1. Sc₄AsTeSe₃ (P1), P1 ordering: r2SCAN density 4.851 g/cm³, mean distance to the nearest neighbour 2.671 Å, lattice constant a 6.751 Å, lattice constant b 6.767 Å, lattice constant c 10.35 Å
2. USiS (P4/nmm): PBEsol+SOC density of states within about 0.2 eV of the Fermi level 1.670 states/eV per atom, largest spin moment on one atom 1.168 μB, largest orbital moment on one atom, in size 1.489 μB
3. Cs₂MgH₄ (I4/mmm): MACE-MPA-0 (machine-learned potential) shear modulus (Hill average) 11.16 GPa, Young's modulus (Hill average) 28.42 GPa, elastic constant C11 36.88 GPa, elastic constant C12 12.50 GPa, elastic constant C13 10.98 GPa, elastic constant C33 45.67 GPa
4. Mg2AuAlTe4 (I-42m): HSE06 computed smallest direct gap 2.049 eV